Computed values

According to DFT (r2SCAN), diffusion of the pair of substitutional O and a vacancy on N sites along the (11-22) twin boundary in WC-type TaN (remark: not checked against measurements) has a migration barrier (along [1-100]) of 2.74 eV, a migration barrier (along [11-2-3]) of 2.56 eV, a migration barrier in the easiest direction minus the bulk's of -1.52 eV and a migration barrier in the easiest direction minus the bulk's, plus the segregation energy of -4.03 eV.
According to hybrid DFT (HSE06), vacancy-mediated In diffusion on the Y sublattice in cubic yttrium oxide (path: the lowest for long-range travel, charge -3) (remark: not checked against measurements) has a migration barrier of 2.47 eV.
According to DFT (r2SCAN), vacancy-assisted Cr migration in palladium silicide (P-62m) (on Pd's site, paired with a vacancy of Pd) (remark: not checked against measurements; activation energies built on it missed their lab check) has a migration barrier (within the (001) plane) of 1.06 eV, a upper bound on the migration barrier (in all three dimensions) of 1.28 eV and a top of the highest hop in which the guest moves (above the lowest guest-vacancy pair) of 0.93 eV.
At the DFT (r2SCAN) level, vacancy-assisted Co migration in trimolybdenum silicide (Pm-3n) (on Mo's site, paired with a vacancy of Mo) (remark: not checked against measurements; an upper bound; activation energies built on it missed their lab check) shows a migration barrier (in all three dimensions) of 2.19 eV and a top of the highest hop in which the guest moves (above the lowest guest-vacancy pair) of 1.25 eV.
At the hybrid DFT (HSE06) level, diffusion of interstitial Be in calcium fluoride (Fm-3m) (path: the lowest for long-range travel, charge +2) (remark: not checked against measurements) shows a migration barrier of 0.91 eV.
According to RPBE on r2SCAN geometries, Pd migration by the interstitial mechanism in ZrC (Fm-3m) (remark: not checked against measurements) has a migration barrier (in all three dimensions) of 2.12 eV, a solution energy at the highest saddle (against bulk Pd) of 7.79 eV, an energy of the true interstitial above the lowest form, where it takes a host atom's site of 1.60 eV and a migration barrier as a true interstitial, never resting on a host atom's site of 0.52 eV.
According to r2SCAN+rVV10, diffusion of the interstitial O along the coincidence interface of Pnma NiSi(010) with two sheets of graphene (matched at 4:21 surface cells, rotated by 12.6°, graphene strained by 2.4% and 1%) (remark: the same calculation in r2SCAN missed its lab check; an idealized interface) has a migration barrier (along [100]) of 1.88 eV and a migration barrier (along [00-1]) of 1.88 eV.
At the DD-PBE0 level, diffusion of the B interstitial or interstitialcy along the Σ3 (111)[1-10] symmetric tilt grain boundary in diamond-cubic Si (charge 0) (remark: not checked against measurements; a filled level lies in the conduction band, so the defect's own charge may not be the cell's; its electronic state is unsure) shows a migration barrier (along [1-10]) of 0.64 eV, a migration barrier (along [11-2]) of 0.64 eV, a migration barrier in the easiest direction minus the bulk's of 0.25 eV and a migration barrier in the easiest direction minus the bulk's, plus the segregation energy of -0.04 eV.
At the PBEsol on r2SCAN geometries level, Sb migration by the vacancy mechanism in V2AlC (P63/mmc) (on Al's site, paired with a vacancy of Al) (remark: not checked against measurements; activation energies built on it missed their lab check) shows a migration barrier (within the (001) plane) of 0.88 eV and a top of the highest hop in which the guest moves (above the lowest guest-vacancy pair) of 0.58 eV.
At the optB86b-vdW on r2SCAN geometries level, vacancy-assisted Ni migration in gold (Fm-3m) (on Au's site, paired with a vacancy of Au) (remark: not checked against measurements) shows a migration barrier (in all three dimensions) of 0.84 eV, a top of the highest hop in which the guest moves (above the lowest guest-vacancy pair) of 0.84 eV and a solute-vacancy binding energy (positive if they attract) of 0.03 eV.
According to RPBE on r2SCAN geometries, diffusion of interstitial Ta in Nb4N3 (I4/mmm) (remark: not checked against measurements) has a migration barrier (within the (001) plane) of 1.07 eV, a upper bound on the migration barrier (in all three dimensions) of 2.65 eV, a solution energy at the highest saddle (against bulk Ta) of 8.47 eV, an energy of the true interstitial above the lowest form, where it takes a host atom's site of 0.29 eV and a migration barrier as a true interstitial, never resting on a host atom's site of 2.37 eV.
According to optB86b-vdW on r2SCAN geometries, vacancy-mediated Si self-diffusion in rhodium silicide (Pnma) (self-diffusion, axes b < a < c) (remark: not checked against measurements; a lower path may be missing; activation energies built on it missed their lab check) has a migration barrier (along [010]) of 1.16 eV and a upper bound on the migration barrier (in all three dimensions) of 1.67 eV.
At the hybrid DFT (HSE06) level, vacancy-mediated Hf diffusion on the Sn sublattice in rutile tin dioxide (P42/mnm) (path: the lowest for long-range travel along one line, charge -4) (remark: depends on the cell's size; not checked against measurements) shows a migration barrier of 3.59 eV, a migration volume (positive if pressure raises the barrier) of 1.7 Å³, a slope of the migration barrier with tensile biaxial strain in the (001) plane of -61 meV/%, a slope of the migration barrier with tensile strain under uniaxial stress along [100] (minimum over orientations) of -81 meV/% and a slope of the migration barrier with tensile strain under uniaxial stress along [100] (maximum over orientations) of 55 meV/%.
At the hybrid DFT (HSE06) level, the O vacancy diffusing along the (011) twin boundary of m-HfO2 (charge +2) (remark: the same calculation in r2SCAN missed its lab check; no finite-size charge correction; the two grains differ in potential) shows a migration barrier (along [100]) of 1.87 eV, a migration barrier (in the plane, perpendicular to [100]) of 1.91 eV and a migration barrier in the easiest direction minus the bulk's of 1.03 eV.
At the PBEsol on r2SCAN geometries level, vacancy-assisted vanadium migration in hafnium nitride (Fm-3m) (on Hf's site, paired with a vacancy of Hf) (remark: not checked against measurements; activation energies built on it missed their lab check) shows a migration barrier (in all three dimensions) of 3.85 eV and a top of the highest hop in which the guest moves (above the lowest guest-vacancy pair) of 3.32 eV.
At the PBEsol on r2SCAN geometries level, diffusion of interstitial Ta in titanium carbide (Fm-3m) (remark: not checked against measurements; a lower path may be missing) shows a migration barrier (in all three dimensions) of 3.45 eV, a solution energy at the highest saddle (against bulk Ta) of 11.17 eV and a migration barrier as a true interstitial, never resting on a host atom's site of 0.55 eV.
At the DFT (r2SCAN) level, diffusion of the interstitial O along the coincidence interface of Al3Sc(111) with N-terminated TiN(111) (matched at 1:4 surface cells, rotated by 0°, TiN strained by -3.4% and -3.4%) (remark: this method missed its lab check; an idealized interface) shows a migration barrier (along [10-1]) of 1.13 eV, a migration barrier (along [-12-1]) of 1.13 eV, a migration barrier in the easiest direction minus the bulk's of 0.55 eV and a migration barrier in the easiest direction minus the bulk's, plus the segregation energy of -0.54 eV.
According to RPBE, diffusion of the pair of substitutional Co and a vacancy on Ni sites along the (110) twin boundary in MnP-type NiSi (remark: not checked against measurements) has a migration barrier (along [001]) of 2.10 eV, a migration barrier (along [1-10]) of 2.10 eV, a migration barrier in the easiest direction minus the bulk's of -0.35 eV and a migration barrier in the easiest direction minus the bulk's, plus the segregation energy of -0.76 eV.
At the DFT-PBEsol level, W_Si-V_Si pair in tungsten disilicide (I4/mmm) (remark: the same calculation in r2SCAN missed its lab check on diffusion in compounds) shows a migration barrier (in the basal plane) of 1.21 eV.
At the RPBE on r2SCAN geometries level, vacancy-assisted Ni migration in hafnium carbide (Fm-3m) (on C's site, paired with a vacancy of C) (remark: not checked against measurements; activation energies built on it missed their lab check) shows a migration barrier (in all three dimensions) of 2.88 eV and a top of the highest hop in which the guest moves (above the lowest guest-vacancy pair) of 1.14 eV.
At the RPBE level, diffusion of the pair of substitutional W and a vacancy on Al sites along the Σ5 (310)[001] symmetric tilt grain boundary in CsCl-type RhAl (remark: not checked against measurements; not relaxed in its magnetic state) shows a migration barrier (along [001]) of 1.71 eV, a migration barrier in the easiest direction minus the bulk's of -1.66 eV and a migration barrier in the easiest direction minus the bulk's, plus the segregation energy of -2.75 eV.
According to PBEsol on r2SCAN geometries, diffusion of interstitial Pt in ditungsten carbide (P-31m) (remark: not checked against measurements) has a migration barrier (within the (001) plane) of 1.63 eV, a migration barrier (in all three dimensions) of 2.86 eV and a solution energy at the highest saddle (against bulk Pt) of 6.15 eV.
According to PBEsol on r2SCAN geometries, Os migration by the interstitial mechanism in Mo2C (Pbcn) (axes a < c < b) (remark: not checked against measurements) has a migration barrier (along [001]) of 0.54 eV, a migration barrier (in all three dimensions) of 1.52 eV and a solution energy at the highest saddle (against bulk Os) of 6.82 eV.
According to PBEsol on r2SCAN geometries, diffusion of interstitial Re in niobium nitride (P-6m2) (remark: not checked against measurements) has a migration barrier (within the (001) plane) of 1.59 eV, a migration barrier (in all three dimensions) of 2.07 eV and a solution energy at the highest saddle (against bulk Re) of 13.97 eV.
According to DFT (r2SCAN), diffusion of interstitial Pd in diniobium nitride (P-31m) (remark: not checked against measurements; a lower, disordered structure isn't counted) has a migration barrier (within the (001) plane) of 1.01 eV, a migration barrier (in all three dimensions) of 2.40 eV and a solution energy at the highest saddle (against bulk Pd) of 6.33 eV.
According to DFT (r2SCAN), Mn migration by the vacancy mechanism in Ag (Fm-3m) (path: the lowest for long-range travel, on Ag's site, paired with a vacancy of Ag) has a migration barrier of 0.63 eV.
According to DFT-PBEsol, diffusion of the pair of substitutional B and a vacancy on Si sites along the coincidence interface of tetragonal MoSi2(110) with Ta-terminated WC-type TaN(0001) (matched at 4:9 surface cells, rotated by 0.1°, TaN strained by 2.8% and 2.5%) (remark: the same calculation in r2SCAN missed its lab check; an idealized interface) has a migration barrier (along [-111]) of 2.49 eV, a migration barrier (in the plane, perpendicular to [-111]) of 2.49 eV, a migration barrier in the easiest direction minus the bulk's of 1.88 eV and a migration barrier in the easiest direction minus the bulk's, plus the segregation energy of -0.44 eV.
According to RPBE on r2SCAN geometries, Ag migration by the interstitial mechanism in VN (P-6m2) (remark: not checked against measurements; a lower path may be missing) has a migration barrier (in all three dimensions) of 1.31 eV, a solution energy at the highest saddle (against bulk Ag) of 15.79 eV and a migration barrier as a true interstitial, never resting on a host atom's site of 1.25 eV.
At the RPBE on r2SCAN geometries level, vacancy-assisted Sc migration in AlMo3 (Pm-3n) (on Mo's site, paired with a vacancy of Mo) (remark: not checked against measurements; an upper bound; activation energies built on it missed their lab check) shows a migration barrier (along [010]) of 3.74 eV, a upper bound on the migration barrier (in all three dimensions) of 3.86 eV and a top of the highest hop in which the guest moves (above the lowest guest-vacancy pair) of 2.65 eV.
At the RPBE level, an isolated Ti adatom on C49-type TiSi2(110) with Si termination (top atoms shifted to the lowest form found in the cut's own cell) (remark: the same calculation in r2SCAN missed its lab check on pure metals' adatoms; its lowest form is Si vacancy plus Ti on Si's site plus 2 × Si adatom; a lower path may exist; a lower form of the defect may exist; may not be converged with the cell's size; uses lower magnetic states in which it wasn't relaxed; this form of the face wouldn't be stable in equilibrium) shows a migration barrier (along [001]) of 1.18 eV, an activation energy of diffusion, formation plus migration (along [001], stoichiometric crystal at 300 °C) of 2.22 eV, a migration barrier counted from the lowest metastable state on its path (along [001]) of 0.92 eV, a saddle-point energy relative to the unreconstructed defect (along [001]) of 0.70 eV, a migration barrier (across [001]) of 2.30 eV and an activation energy of diffusion, formation plus migration (across [001], stoichiometric crystal at 300 °C) of 3.34 eV.
According to DFT (r2SCAN), diffusion of the pair of substitutional O and a vacancy on N sites along the Σ17 (410)[001] symmetric tilt grain boundary in rock-salt TiN (remark: not checked against measurements) has a migration barrier (along [001]) of 2.46 eV, a migration barrier (along [1-40]) of 2.94 eV, a migration barrier in the easiest direction minus the bulk's of -0.95 eV and a migration barrier in the easiest direction minus the bulk's, plus the segregation energy of -1.23 eV.
At the hybrid DFT (HSE06) level, Cl migration by the vacancy mechanism in theta-Al2O3 (C2/m) (path: the lowest for long-range travel along one line, on O's site, paired with a vacancy of O, charge +1) (remark: not checked against measurements) shows a migration barrier of 4.53 eV.